Simulation summary

When an unsupported (-111) nanosheet comprising 6 cationic layers of m-HfO2 (P21/c) (bare, doped with 1 Ta for Hf and 1 N for O per 44 Å² cell, dopants in the second cation layer) is calculated with r2SCAN+rVV10 (remark: this method missed its lab check), the segregation energy from the film's middle (negative if favorable) is -0.215 eV per Ta.